DFT results

Au/1T-PtS₂ monolayer (single adatom) by transition-state theory on PBEsol with r2SCAN+rVV10's prefactor (remark: the same calculation in r2SCAN+rVV10 missed its lab check on barriers) → hopping rate per path in the easiest direction at 25 °C 4.6e+07 s⁻¹, hopping rate per path in the easiest direction at 100 °C 3.3e+08 s⁻¹, hopping rate per path in the easiest direction at 250 °C 3.1e+09 s⁻¹, hopping rate per path in the easiest direction at 400 °C 1.1e+10 s⁻¹
a single Si adatom on bare GaAs(110) by transition-state theory on r2SCAN+rVV10 (remark: this method missed its lab check on barriers; the adatom is metastable, as it's lower once it enters or rearranges the surface) → hopping rate per path in the easiest direction at 25 °C 3300 s⁻¹, hopping rate per path in the easiest direction at 100 °C 220000 s⁻¹, hopping rate per path in the easiest direction at 250 °C 2.7e+07 s⁻¹, hopping rate per path in the easiest direction at 400 °C 3.9e+08 s⁻¹
a single Cr adatom on monolayer WSe2 by transition-state theory on r2SCAN+rVV10 (remark: this method missed its lab check on barriers; only a scale, as the barrier is under 3 kT) → hopping rate per path in the easiest direction at 400 °C 2.8e+11 s⁻¹
isolated Fe adatom on single-layer WS₂ by transition-state theory on rev-vdW-DF2 with r2SCAN+rVV10's prefactor (remark: the same calculation in r2SCAN+rVV10 missed its lab check on barriers) → hopping rate per path in the easiest direction at 25 °C 0.0090 s⁻¹, hopping rate per path in the easiest direction at 100 °C 8.8 s⁻¹, hopping rate per path in the easiest direction at 250 °C 23000 s⁻¹, hopping rate per path in the easiest direction at 400 °C 1.8e+06 s⁻¹
one adsorbed N atom on an Nb(110) substrate by transition-state theory on RPBE with r2SCAN+rVV10's prefactor (remark: the same calculation in r2SCAN+rVV10 missed its lab check on barriers) → hopping rate per path in the easiest direction at 25 °C 2e-05 s⁻¹, hopping rate per path in the easiest direction at 100 °C 0.066 s⁻¹, hopping rate per path in the easiest direction at 250 °C 710 s⁻¹, hopping rate per path in the easiest direction at 400 °C 120000 s⁻¹
one adsorbed Cr atom on an Pd(111) substrate by transition-state theory on PBEsol (remark: the same calculation in r2SCAN+rVV10 missed its lab check on barriers) → hopping rate per path in the easiest direction at 25 °C 1e+11 s⁻¹
a single Au adatom on Ag(111) under 3% of biaxial tension by transition-state theory on RPBE with r2SCAN+rVV10's prefactor (remark: not checked against measurements; only a scale, as the barrier is under 3 kT) → hopping rate per path in the easiest direction at 100 °C 8.7e+10 s⁻¹, hopping rate per path in the easiest direction at 250 °C 1.9e+11 s⁻¹, hopping rate per path in the easiest direction at 400 °C 2.9e+11 s⁻¹
a single Pt adatom on θ-TaN(0001), with a full layer of NH in the places of the next N by transition-state theory on rev-vdW-DF2 (remark: the same calculation in r2SCAN+rVV10 missed its lab check on barriers; an idealized termination; the prefactor is assumed, and may be tenfold off) → hopping rate per path in the easiest direction at 25 °C 1.2e+09 s⁻¹, hopping rate per path in the easiest direction at 100 °C 8.6e+09 s⁻¹, hopping rate per path in the easiest direction at 250 °C 8.5e+10 s⁻¹, hopping rate per path in the easiest direction at 400 °C 3.2e+11 s⁻¹
a single Ag adatom on bare monoclinic ZrO2(-111) by transition-state theory on r2SCAN+rVV10 (remark: this method missed its lab check on barriers) → hopping rate per path in the easiest direction at 25 °C 1.3e+07 s⁻¹, hopping rate per path in the easiest direction at 100 °C 1.6e+08 s⁻¹, hopping rate per path in the easiest direction at 250 °C 2.8e+09 s⁻¹, hopping rate per path in the easiest direction at 400 °C 1.3e+10 s⁻¹
a single Hf adatom on Pt(111) by transition-state theory on RPBE with r2SCAN+rVV10's prefactor (remark: the same calculation in r2SCAN+rVV10 missed its lab check on barriers) → hopping rate per path in the easiest direction at 25 °C 2.4e+09 s⁻¹, hopping rate per path in the easiest direction at 100 °C 9.5e+09 s⁻¹, hopping rate per path in the easiest direction at 250 °C 4.6e+10 s⁻¹, hopping rate per path in the easiest direction at 400 °C 1.1e+11 s⁻¹
isolated Ru atom on a graphene sheet under 1.5% in-plane biaxial tensile strain by transition-state theory on PBEsol with r2SCAN+rVV10's prefactor (remark: the same calculation in r2SCAN+rVV10 missed its lab check on barriers) → hopping rate per path in the easiest direction at 25 °C 0.021 s⁻¹, hopping rate per path in the easiest direction at 100 °C 19 s⁻¹, hopping rate per path in the easiest direction at 250 °C 46000 s⁻¹, hopping rate per path in the easiest direction at 400 °C 3.5e+06 s⁻¹
lone V ad-atom directly on RuAl(110), with no layer in between by transition-state theory on r2SCAN+rVV10 with rev-vdW-DF2's prefactor (remark: this method missed its lab check on barriers; the program warned about an electronic state; functionals disagree on its spin; the slab's magnetism may be an artefact) → hopping rate per path in the easiest direction at 25 °C 0.00017 s⁻¹, hopping rate per path in the easiest direction at 100 °C 0.41 s⁻¹, hopping rate per path in the easiest direction at 250 °C 2900 s⁻¹, hopping rate per path in the easiest direction at 400 °C 400000 s⁻¹
one adsorbed N atom on an Au(100) substrate by transition-state theory on r2SCAN+rVV10 (remark: this method missed its lab check on barriers) → hopping rate per path in the easiest direction at 25 °C 2.8e+09 s⁻¹, hopping rate per path in the easiest direction at 100 °C 1.4e+10 s⁻¹, hopping rate per path in the easiest direction at 250 °C 8.7e+10 s⁻¹, hopping rate per path in the easiest direction at 400 °C 2.4e+11 s⁻¹
a single C adatom on Ni(100) by transition-state theory on r2SCAN+rVV10 (remark: this method missed its lab check on barriers; the prefactor is assumed, and may be tenfold off) → hopping rate per path in the easiest direction at 25 °C 8.9e-08 s⁻¹, hopping rate per path in the easiest direction at 100 °C 0.0011 s⁻¹, hopping rate per path in the easiest direction at 250 °C 53 s⁻¹, hopping rate per path in the easiest direction at 400 °C 23000 s⁻¹
one Pt atom adsorbed on the Rh(111) slab with an applied equibiaxial tensile strain of 1.5% by transition-state theory on RPBE with PBEsol's prefactor (remark: not checked against measurements; only a scale, as the barrier is under 3 kT) → hopping rate per path in the easiest direction at 400 °C 8.4e+10 s⁻¹
a single Ag adatom on monolayer 1T-HfS2 by transition-state theory on HSE06//r2SCAN+rVV10 with r2SCAN+rVV10's prefactor (remark: the same calculation in r2SCAN+rVV10 missed its lab check on barriers; the program warned about an electronic state; may depend on the cell and k-mesh) → hopping rate per path in the easiest direction at 25 °C 7.4e+09 s⁻¹, hopping rate per path in the easiest direction at 100 °C 2.1e+10 s⁻¹